DFT results

- the aqueous cleavage of the Si-H bond of Si(SiH3)(PH2)(OH)-H (a cluster model of silicon with phosphorus) by F⁻, 3 further explicit waters, etchant at 1 mol/L, associative path: ωB97M-V/SMD//B3LYP-D4 (remark: this method missed its lab check; the change with temperature is unreliable; rough, as its top isn't a saddle) free energy of activation ΔG_act (80 °C, max. rise from reactants or any prior minimum) 94.4 kJ/mol, log10 of the reaction rate per bond in 1/s from the Eyring equation at 80 °C with 1 M etchant -1.1
- the aqueous cleavage of the Al-O bond of Al(OH)2(H2O)-OAl(OH)2(H2O) (a cluster model of Al2O3) by water (helped by NH3), 3 further explicit waters, etchant at 1 mol/L, hydrolysis: ωB97M-V/SMD//B3LYP-D4 (remark: this method missed its lab check; the change with temperature is unreliable; the metal has fewer neighbors than in many solids, so may react far more easily than its film; the metal may hold too few waters; ωB97M-V's barriers on metals are below measured ones; forms with a further bridge, which can be much lower, were left out) free energy of activation ΔG_act (80 °C, max. rise from reactants or any prior minimum) 39.3 kJ/mol, log10 of the reaction rate per bond in 1/s from the Eyring equation at 80 °C with 1 M etchant 7.1
- Hf–O bond cleavage in Hf(OH)₃-OHf(OH)₃ (a cluster model of HfO₂) by F⁻ in aqueous solution, no further explicit waters, etchant at 1 mol/L, a path on which the metal first binds the new group: ωB97M-V/SMD//B3LYP-D4 (remark: this method missed its lab check; the change with temperature is unreliable; the metal has fewer neighbors than in many solids, so may react far more easily than its film; the metal may hold too few waters; with so few waters the separated reactants lie too high, so the etchant seems too reactive; ωB97M-V's barriers on metals are below measured ones; forms with a further bridge, which can be much lower, were left out) free energy of activation ΔG_act (80 °C, max. rise from reactants or any prior minimum) 114.5 kJ/mol, log10 of the reaction rate per bond in 1/s from the Eyring equation at 80 °C with 1 M etchant -4.1
- neutral aqueous hydrolysis of SiH₃-F at the Si–F bond, 3 further explicit waters, in pure water, associative path: ωB97M-V/SMD//B3LYP-D4 (remark: this method missed its lab check; the change with temperature is unreliable) free energy of activation ΔG_act (80 °C, max. rise from reactants or any prior minimum) 73.1 kJ/mol, log10 of the reaction rate per bond in 1/s from the Eyring equation for pure water at 80 °C 2.1, free energy of activation ΔG_act (160 °C, max. rise from reactants or any prior minimum) 85.0 kJ/mol, log10 of the reaction rate per bond in 1/s from the Eyring equation for pure water at 160 °C 2.7
- Si-N bond-breaking reaction in wet etching of silicon nitride by aqueous F⁻ (cluster model Si(NH₂)₃-N(SiH₃)₂), 3 further explicit waters, etchant at 1 mol/L, associative path: ωB97M-V/SMD//B3LYP-D4 (remark: this method missed its lab check; the change with temperature is unreliable; ωB97M-V's Si-N barriers are far below those from measured etch rates) free energy of activation ΔG_act (80 °C, max. rise from reactants or any prior minimum) 97.3 kJ/mol, log10 of the reaction rate per bond in 1/s from the Eyring equation at 80 °C with 1 M etchant -1.5
- Ga–N bond cleavage in GaCl₂(H₂O)-NH₂ (a cluster model of GaN) by HCl in aqueous solution, 3 further explicit waters, etchant at 1 mol/L, its parts already together, a path on which the metal first binds the new group: ωB97M-V/SMD//B3LYP-D4 (remark: this method missed its lab check; the change with temperature is unreliable; the metal has fewer neighbors than in many solids, so may react far more easily than its film; the metal may hold too few waters; ωB97M-V's barriers on metals are below measured ones) free energy of activation ΔG_act (80 °C, max. rise from reactants or any prior minimum) 50.1 kJ/mol, lg(k/s⁻¹) per bond from Eyring theory at 80 °C and c(preassociated etchant) = 1 mol/L 5.5
- reaction Si(SiH₃)₂(OH)-SiH₃ + F⁻ (Si-Si cleavage, aqueous, Si cluster model), 4 further explicit waters, etchant at 1 mol/L, associative path: ωB97M-V/SMD//B3LYP-D4 (remark: this method missed its lab check; the change with temperature is unreliable) free energy of activation ΔG_act (80 °C, max. rise from reactants or any prior minimum) 73.9 kJ/mol, log10 of the reaction rate per bond in 1/s from the Eyring equation at 80 °C with 1 M etchant 1.9
- the aqueous oxidation of the Si-Ge bond of Si(GeH3)2(OH)-GeH3 (a cluster model of SiGe) by H2O2, 3 further explicit waters, etchant at 1 mol/L, multistep oxidation: ωB97M-V/SMD//B3LYP-D4 (remark: this method missed its lab check; the change with temperature is unreliable; ωB97M-V's barriers for Ge and SiGe are far above those from measured etch rates) free energy of activation ΔG_act (80 °C, max. rise from reactants or any prior minimum) 101.7 kJ/mol, log10 of the reaction rate per bond in 1/s from the Eyring equation at 80 °C with 1 M etchant -2.2
- the aqueous cleavage of the In-O bond of InF2(H2O)-OIn(OH)2(H2O) (a cluster model of In2O3) by OH⁻, 3 further explicit waters, etchant at 1 mol/L, hydrolysis: ωB97M-V/SMD//B3LYP-D4 (remark: this method missed its lab check; the change with temperature is unreliable; the metal has fewer neighbors than in many solids, so may react far more easily than its film; the metal may hold too few waters; ωB97M-V's barriers on metals are below measured ones; forms with a further bridge, which can be much lower, were left out) free energy of activation ΔG_act (80 °C, max. rise from reactants or any prior minimum) 44.9 kJ/mol, log10 of the reaction rate per bond in 1/s from the Eyring equation at 80 °C with 1 M etchant 6.2
- the aqueous cleavage of the Si-O bond of Si(OH)3-OH by HF with H3PO4, 3 further explicit waters, etchant at 1 mol/L, its parts already together, associative path: ωB97M-V/SMD//B3LYP-D4 (remark: this method missed its lab check; the change with temperature is unreliable) free energy of activation ΔG_act (80 °C, max. rise from reactants or any prior minimum) 68.9 kJ/mol, lg(k/s⁻¹) per bond from Eyring theory at 80 °C and c(preassociated etchant) = 1 mol/L 2.7, free energy of activation ΔG_act (160 °C, max. rise from reactants or any prior minimum) 86.0 kJ/mol, lg(k/s⁻¹) per bond from Eyring theory at 160 °C and c(preassociated etchant) = 1 mol/L 2.6
- aqueous oxidation of the Si-H bond of Si(SiH3)3-H (a cluster model of silicon) by peracetic acid with HF, 3 further explicit waters, etchant at 1 mol/L, its parts already together, one-step oxidation: ωB97M-V/SMD//B3LYP-D4 (remark: this method missed its lab check; the change with temperature is unreliable; B3LYP-D4 and ωB97M-V disagree, so the saddle may be misplaced; probably too high, as this functional overestimates saddles with a long O-O bond) free energy of activation ΔG_act (80 °C, max. rise from reactants or any prior minimum) 149.9 kJ/mol, lg(k/s⁻¹) per bond from Eyring theory at 80 °C and c(preassociated etchant) = 1 mol/L -9.3
- aqueous Al(OH)₂(H₂O)-OAl(OH)₂(H₂O) + OH⁻ reaction (Al–O cleavage, Al₂O₃ cluster model), 3 further explicit waters, etchant at 1 mol/L, hydrolysis: ωB97M-V/SMD//B3LYP-D4 (remark: this method missed its lab check; the change with temperature is unreliable; the metal has fewer neighbors than in many solids, so may react far more easily than its film; the metal may hold too few waters; ωB97M-V's barriers on metals are below measured ones; forms with a further bridge, which can be much lower, were left out) free energy of activation ΔG_act (80 °C, max. rise from reactants or any prior minimum) 29.7 kJ/mol, log10 of the reaction rate per bond in 1/s from the Eyring equation at 80 °C with 1 M etchant 8.5
- the aqueous cleavage of the Ga-As bond of Ga(OH)2(H2O)-AsH2 (a cluster model of GaAs) by H3PO4, 1 further explicit water, etchant at 1 mol/L, a path on which the metal first binds the new group: ωB97M-V/SMD//B3LYP-D4 (remark: this method missed its lab check; the change with temperature is unreliable; the metal has fewer neighbors than in many solids, so may react far more easily than its film; the metal may hold too few waters; ωB97M-V's barriers on metals are below measured ones) free energy of activation ΔG_act (80 °C, max. rise from reactants or any prior minimum) 66.9 kJ/mol, log10 of the reaction rate per bond in 1/s from the Eyring equation at 80 °C with 1 M etchant 3.0, free energy of activation ΔG_act (160 °C, max. rise from reactants or any prior minimum) 66.2 kJ/mol, log10 of the reaction rate per bond in 1/s from the Eyring equation at 160 °C with 1 M etchant 5.0
- aqueous cleavage of the B-N bond of B(NH2)(OH)-NHB(NH2)2 (a cluster model of boron nitride) by F⁻, 3 further explicit waters, etchant at 1 mol/L, associative path: ωB97M-V/SMD//B3LYP-D4 (remark: this method missed its lab check; the change with temperature is unreliable) free energy of activation ΔG_act (80 °C, max. rise from reactants or any prior minimum) 104.7 kJ/mol, log10 of the reaction rate per bond in 1/s from the Eyring equation at 80 °C with 1 M etchant -2.6
- aqueous Si–N bond cleavage by OH⁻ at a SiH-NH corner site of the Si₄(NH)₆ cage model of silicon nitride (other corners H-terminated), 3 further explicit waters, etchant at 1 mol/L, associative path: ωB97M-V/SMD//B3LYP-D4 (remark: this method missed its lab check; the change with temperature is unreliable; ωB97M-V's Si-N barriers are far below those from measured etch rates) free energy of activation ΔG_act (80 °C, max. rise from reactants or any prior minimum) 56.6 kJ/mol, log10 of the reaction rate per bond in 1/s from the Eyring equation at 80 °C with 1 M etchant 4.5
- HF₂⁻-induced Ge–Ge cleavage of Ge(GeH₃)F₂-GeH₃ in water (cluster model for Ge), 3 further explicit waters, etchant at 1 mol/L, associative path: ωB97M-V/SMD//B3LYP-D4 (remark: this method missed its lab check; the change with temperature is unreliable; the vibrations don't confirm a saddle; B3LYP-D4 and ωB97M-V disagree, so the saddle may be misplaced; ωB97M-V's barriers for Ge and SiGe are far above those from measured etch rates) free energy of activation ΔG_act (80 °C, max. rise from reactants or any prior minimum) 137.7 kJ/mol, log10 of the reaction rate per bond in 1/s from the Eyring equation at 80 °C with 1 M etchant -7.5
- the aqueous cleavage of the Y-O bond of YCl2(H2O)-OY(OH)2(H2O) (a cluster model of Y2O3) by HCl, 3 further explicit waters, etchant at 1 mol/L, its parts already together, a path on which the metal first binds the new group: ωB97M-V/SMD//B3LYP-D4 (remark: this method missed its lab check; the change with temperature is unreliable; the metal has fewer neighbors than in many solids, so may react far more easily than its film; the metal may hold too few waters; ωB97M-V's barriers on metals are below measured ones; forms with a further bridge, which can be much lower, were left out) free energy of activation ΔG_act (80 °C, max. rise from reactants or any prior minimum) 72.8 kJ/mol, lg(k/s⁻¹) per bond from Eyring theory at 80 °C and c(preassociated etchant) = 1 mol/L 2.1
- rupture of the silicon–oxygen bond of the low-k organosilicate model compound Si(OSiH₃)(CH₃)₂-OSiH₃ by the combined action of HF and H₃O⁺ in an aqueous medium, 3 further explicit waters, etchant at 1 mol/L, its parts already together, direct path with no adduct: ωB97M-V/SMD//B3LYP-D4 (remark: this method missed its lab check; the change with temperature is unreliable) free energy of activation ΔG_act (80 °C, max. rise from reactants or any prior minimum) 88.6 kJ/mol, lg(k/s⁻¹) per bond from Eyring theory at 80 °C and c(preassociated etchant) = 1 mol/L -0.2
- Si–Si bond cleavage in the silicon cluster model Si(OH)₃-SiH₃ by aqueous HO₂⁻ with the O–O bond left intact, 3 further explicit waters, etchant at 1 mol/L, associative path: ωB97M-V/SMD//B3LYP-D4 (remark: this method missed its lab check; the change with temperature is unreliable) free energy of activation ΔG_act (80 °C, max. rise from reactants or any prior minimum) 41.8 kJ/mol, log10 of the reaction rate per bond in 1/s from the Eyring equation at 80 °C with 1 M etchant 6.7
- HF₂⁻ attack on SiH(GeH₃)₂–H (molecular model of SiGe) in water with rupture of the Si–H bond, 3 further explicit waters, etchant at 1 mol/L, associative path: ωB97M-V/SMD//B3LYP-D4 (remark: this method missed its lab check; the change with temperature is unreliable) free energy of activation ΔG_act (80 °C, max. rise from reactants or any prior minimum) 89.1 kJ/mol, log10 of the reaction rate per bond in 1/s from the Eyring equation at 80 °C with 1 M etchant -0.3
- the aqueous oxidation of the Ge-Ge bond of Ge(GeH3)(SiH3)(OH)-GeH3 (a cluster model of SiGe) by H2O2, 3 further explicit waters, etchant at 1 mol/L, multistep oxidation: ωB97M-V/SMD//B3LYP-D4 (remark: this method missed its lab check; the change with temperature is unreliable; ωB97M-V's barriers for Ge and SiGe are far above those from measured etch rates) free energy of activation ΔG_act (80 °C, max. rise from reactants or any prior minimum) 164.1 kJ/mol, log10 of the reaction rate per bond in 1/s from the Eyring equation at 80 °C with 1 M etchant -11.4
- oxidative attack of H₂O₂ on the Si–Si bond of Si(SiH₃)₃–SiH₃ (a cluster representing silicon) in water, 3 further explicit waters, etchant at 1 mol/L, multistep oxidation: ωB97M-V/SMD//B3LYP-D4 (remark: this method missed its lab check; the change with temperature is unreliable) free energy of activation ΔG_act (80 °C, max. rise from reactants or any prior minimum) 140.0 kJ/mol, log10 of the reaction rate per bond in 1/s from the Eyring equation at 80 °C with 1 M etchant -7.8
- Ge-Ge bond cleavage by NH₃ in the germanium cluster model GeH₂(GeH₃)-GeH₃ in water, 3 further explicit waters, etchant at 1 mol/L, direct path with no adduct: ωB97M-V/SMD//B3LYP-D4 (remark: this method missed its lab check; the change with temperature is unreliable; ωB97M-V's barriers for Ge and SiGe are far above those from measured etch rates) free energy of activation ΔG_act (80 °C, max. rise from reactants or any prior minimum) 164.4 kJ/mol, log10 of the reaction rate per bond in 1/s from the Eyring equation at 80 °C with 1 M etchant -11.5
- aqueous cleavage of the Si-N bond of SiCl(OH)2-NHSiH3 (a cluster model of nitride with leftover Cl) by acid hydrolysis with H3O⁺, 3 further explicit waters, etchant at 1 mol/L, associative path: ωB97M-V/SMD//B3LYP-D4 (remark: this method missed its lab check; the change with temperature is unreliable; ωB97M-V's Si-N barriers are far below those from measured etch rates) free energy of activation ΔG_act (80 °C, max. rise from reactants or any prior minimum) 65.0 kJ/mol, log10 of the reaction rate per bond in 1/s from the Eyring equation at 80 °C with 1 M etchant 3.2, free energy of activation ΔG_act (160 °C, max. rise from reactants or any prior minimum) 80.7 kJ/mol, log10 of the reaction rate per bond in 1/s from the Eyring equation at 160 °C with 1 M etchant 3.2
- Si–C bond cleavage in the low-k organosilicate cluster model Si(OH)₃–CH₃ by OH⁻ with N(CH₃)₄⁺ in aqueous solution, 3 further explicit waters, etchant at 1 mol/L, its parts already together, associative path: ωB97M-V/SMD//B3LYP-D4 (remark: this method missed its lab check; the change with temperature is unreliable; B3LYP-D4 and ωB97M-V disagree, so the saddle may be misplaced) free energy of activation ΔG_act (80 °C, max. rise from reactants or any prior minimum) 127.1 kJ/mol, lg(k/s⁻¹) per bond from Eyring theory at 80 °C and c(preassociated etchant) = 1 mol/L -5.9
- Si–Si bond cleavage by HF in water at the (100)-like Si(OH)F-Si edge site of the H-terminated Si10 cage cluster, 3 further explicit waters, etchant at 1 mol/L, associative path: ωB97M-V/SMD//B3LYP-D4 (remark: this method missed its lab check; the change with temperature is unreliable) free energy of activation ΔG_act (80 °C, max. rise from reactants or any prior minimum) 60.6 kJ/mol, log10 of the reaction rate per bond in 1/s from the Eyring equation at 80 °C with 1 M etchant 3.9
- Sn–O hydrolysis (cluster: Sn(OH)₃-OSn(OH)₃, model for: SnO₂, reagent and solvent: water), no further explicit waters, etchant at 1 mol/L, hydrolysis: ωB97M-V/SMD//B3LYP-D4 (remark: this method missed its lab check; the change with temperature is unreliable; the metal has fewer neighbors than in many solids, so may react far more easily than its film; the metal may hold too few waters; ωB97M-V's barriers on metals are below measured ones; forms with a further bridge, which can be much lower, were left out) free energy of activation ΔG_act (80 °C, max. rise from reactants or any prior minimum) 37.8 kJ/mol, log10 of the reaction rate per bond in 1/s from the Eyring equation for pure water at 80 °C 7.3, free energy of activation ΔG_act (160 °C, max. rise from reactants or any prior minimum) 40.0 kJ/mol, log10 of the reaction rate per bond in 1/s from the Eyring equation for pure water at 160 °C 8.1
- aqueous oxidation of the Si-Si bond of SiH3-SiH3 (a cluster model of silicon) by H2O2 with H3O⁺, 3 further explicit waters, etchant at 1 mol/L, its parts already together, one-step oxidation: ωB97M-V/SMD//B3LYP-D4 (remark: this method missed its lab check; the change with temperature is unreliable) free energy of activation ΔG_act (80 °C, max. rise from reactants or any prior minimum) 142.6 kJ/mol, lg(k/s⁻¹) per bond from Eyring theory at 80 °C and c(preassociated etchant) = 1 mol/L -8.2
- HF-induced Ge–H bond breaking in the SiGe model cluster GeH₂(SiH₃)–H in water, 3 further explicit waters, etchant at 1 mol/L, direct path with no adduct: ωB97M-V/SMD//B3LYP-D4 (remark: this method missed its lab check; the change with temperature is unreliable; ωB97M-V's barriers for Ge and SiGe are far above those from measured etch rates) free energy of activation ΔG_act (80 °C, max. rise from reactants or any prior minimum) 155.4 kJ/mol, log10 of the reaction rate per bond in 1/s from the Eyring equation at 80 °C with 1 M etchant -10.1
- aqueous Si(OH)₃-OSiH₃ + NH₂O⁻ reaction (Si–O cleavage, SiO₂ cluster model), 3 further explicit waters, etchant at 1 mol/L, associative path: ωB97M-V/SMD//B3LYP-D4 (remark: this method missed its lab check; the change with temperature is unreliable) free energy of activation ΔG_act (80 °C, max. rise from reactants or any prior minimum) 57.0 kJ/mol, log10 of the reaction rate per bond in 1/s from the Eyring equation at 80 °C with 1 M etchant 4.4
- Si(SiH₃)₂F-H + CH3COOOH reaction (Si-H oxidation in water, cluster model of Si), 3 further explicit waters, etchant at 1 mol/L, multistep oxidation: ωB97M-V/SMD//B3LYP-D4 (remark: this method missed its lab check; the change with temperature is unreliable) free energy of activation ΔG_act (80 °C, max. rise from reactants or any prior minimum) 97.6 kJ/mol, log10 of the reaction rate per bond in 1/s from the Eyring equation at 80 °C with 1 M etchant -1.6
- OH⁻-mediated Si–N bond breaking in the Si(NH₂)₂(OH)-NHSiH₃ cluster model of silicon nitride in water, 1 further explicit water, etchant at 1 mol/L, associative path: ωB97M-V/SMD//B3LYP-D4 (remark: this method missed its lab check; the change with temperature is unreliable; with so few waters the separated reactants lie too high, so the etchant seems too reactive; ωB97M-V's Si-N barriers are far below those from measured etch rates) free energy of activation ΔG_act (80 °C, max. rise from reactants or any prior minimum) 52.0 kJ/mol, log10 of the reaction rate per bond in 1/s from the Eyring equation at 80 °C with 1 M etchant 5.2